| Formula | Case | Method | Remark | Result |
|---|---|---|---|---|
| gaseous ZrCl(OH) | name: chloro(hydroxo)zirconium | ωB97M-V//ωB97X-D3(BJ) | not checked against measurements | VDE (anion) 1.14 eV |
| gaseous CCl3Br | name: bromotrichloromethane | ωB97M-V//ωB97X-D3(BJ) | not checked against measurements; spin-contaminated | VDE (anion) 2.95 eV |
| gaseous Zr(OEt)2 | name: diethoxozirconium | ωB97M-V//ωB97X-D3(BJ) | not checked against measurements | VDE (anion) 0.80 eV |
| gaseous FeF2(CO)4 | name: tetracarbonyldifluoroiron | ωB97M-V//ωB97X-D3(BJ) | not checked against measurements | VDE (rearranged anion) 3.26 eV |
| gaseous AlH(NEtMe2) | name: (ethyldimethylamine)hydridoaluminium | B2GP-PLYP-D3(BJ)//ωB97X-D3(BJ) | not checked against measurements; more diffuse functions might bind the anion more; the ion is at best metastable | VDE (fragmented anion, loosely held together) 0.22 eV |
| gaseous TaOBr | name: bromooxotantalum | ωB97M-V//ωB97X-D3(BJ) | not checked against measurements | VDE (anion) 2.06 eV |
| gaseous TaH | name: tantalum monohydride | r²SCAN-D4//ωB97X-D3(BJ) | not checked against measurements | VDE (anion) 0.82 eV |
| gaseous Si(SiMe3)F3 | name: trifluoro(trimethylsilyl)silane | B2GP-PLYP-D3(BJ)//ωB97X-D3(BJ) | not checked against measurements; the ion is at best metastable | VDE (anion) 0.98 eV |
| gaseous CF3COOH | name: trifluoroacetic acid | CCSD(T)//ωB97X-D3(BJ) | not checked against measurements; the ion is at best metastable | VDE (anion) 1.10 eV |
| gaseous CdO | name: cadmium monoxide | PBE0-D3(BJ)//ωB97X-D3(BJ) | not checked against measurements | VDE (anion) 1.85 eV |
| gaseous GeH2MeCl | name: chloro(methyl)germane | B2GP-PLYP-D3(BJ)//ωB97X-D3(BJ) | not checked against measurements; the ion is at best metastable | VDE (anion) 2.04 eV |
| gaseous ZnCl(dmp) | name: chloro(3-dimethylaminopropyl)zinc | ωB97M-V//ωB97X-D3(BJ) | not checked against measurements; the ion is at best metastable | VDE (anion) 0.83 eV |
| gaseous BCl2(OSiMe3) | name: dichloro(trimethylsiloxy)borane | B2GP-PLYP-D3(BJ)//ωB97X-D3(BJ) | not checked against measurements; the ion is at best metastable | VDE (anion) 1.51 eV |
| gaseous WS3 | name: tungsten trisulfide | ωB97M-V//ωB97X-D3(BJ) | not checked against measurements; lacks the spin-orbit correction | VDE (anion) 4.39 eV |
| gaseous Ni(NMe2) | name: (dimethylamido)nickel | B2GP-PLYP-D3(BJ)//ωB97X-D3(BJ) | not checked against measurements; a ground state's spin is unsure; spin-contaminated; an electronic state is unsure | VDE (anion) 1.13 eV |
| gaseous NFCl2 | name: dichlorofluoroamine | r²SCAN-D4//ωB97X-D3(BJ) | not checked against measurements; not a one-electron transition, so may not be a spectrum's first strong band | VDE (fragmented anion, loosely held together) 3.67 eV |